Computed values

With r²SCAN, we obtain for Na₂BSO₄F₃ in P1̄ a C44 of 13.9 GPa, a C55 of 18.9 GPa, a C66 of 14.2 GPa, a C14 of -0.8 GPa, a C15 of 2.0 GPa and a C16 of -3.6 GPa.

Calculations on Na₄Ge₂Se₅ in P1̄ with r2SCAN+rVV10 yield a C45 of 3.4 GPa, a C46 of 2.6 GPa and a C56 of -0.9 GPa.

With r2SCAN+rVV10, we obtain for V₂AgF₁₂ in P1̄ a C24 of 3.7 GPa, a C25 of -2.0 GPa, a C26 of 5.0 GPa, a C34 of 3.0 GPa, a C35 of -0.3 GPa and a C36 of -4.2 GPa.

With r²SCAN, we obtain for CuPd₄Sr₂P₃ in P4̄m2 a C11 of 158 GPa, a C12 of 59.1 GPa, a C13 of 97.4 GPa, a C33 of 157 GPa, a C44 of 36.8 GPa and a C66 of 24.3 GPa.

Calculations on BaK₄Ge₃O₉ in C2 with r²SCAN yield a C44 of 23.3 GPa, a C55 of 28.3 GPa, a C66 of 23.6 GPa, a C15 of -3.5 GPa, a C25 of 4.2 GPa and a C35 of -5.4 GPa.

Calculations on MgEuSi in Pnma with r²SCAN yield a C44 of 49.0 GPa, a C55 of 35.3 GPa and a C66 of 50.4 GPa.

Calculations on Re₂NiO₈ in C2/m with r2SCAN+U+rVV10 yield a C46 of -16.7 GPa.

Calculations on BiAlBr6 in P-1 with r2SCAN+rVV10 yield a C11 of 19.5 GPa, a C12 of 7.9 GPa, a C13 of 8.5 GPa, a C22 of 23.2 GPa, a C23 of 7.5 GPa and a C33 of 29.6 GPa.

With r²SCAN, we obtain for SnMn₇N₂ in P4/mmm a C11 of 210 GPa, a C12 of 59.3 GPa, a C13 of 50.3 GPa, a C33 of 187 GPa, a C44 of 58.0 GPa and a C66 of 65.7 GPa.

With r²SCAN, we obtain for Y5Pt2 in C2/c a C44 of 32.4 GPa, a C55 of 25.8 GPa, a C66 of 8.1 GPa, a C15 of 1.7 GPa, a C25 of -1.5 GPa and a C35 of -0.4 GPa.

Calculations on CuRh₅Y₆ in Cmmm with r²SCAN yield a C11 of 153 GPa, a C12 of 81.8 GPa, a C13 of 87.8 GPa, a C22 of 155 GPa, a C23 of 86.4 GPa and a C33 of 153 GPa.

With r²SCAN, we obtain for Al₄Au₃CuY₂ in P4̄m2 a C11 of 165 GPa, a C12 of 66.1 GPa, a C13 of 95.5 GPa, a C33 of 156 GPa, a C44 of 39.8 GPa and a C66 of 36.7 GPa.